Crystal	Symmetry	Functional	Band gap by HSE06 with spin-orbit coupling [eV]
TaSb2	C2/m	HSE06 with spin-orbit coupling	0.00